Calculated properties

With PBEsol ΔSCF on r2SCAN+rVV10 geometries, we obtain for a Ru atom (in C14H18Ru; bonded to H and 6 C, and to 3 Ru of the surface) of reacted Ru(EtCp)2 (rearranged) on clean Ru(0001) surface (surface coverage 0.99 nm⁻²) (remark: not checked against measurements; other products may be lower; less sure for a transition metal in a compound) a core-level Ru 3d5/2 binding-energy shift (relative to Ru bonded to 10 C in gaseous Ru(EtCp)2, after adding the adsorbate-free surface's work function) of -0.29 eV.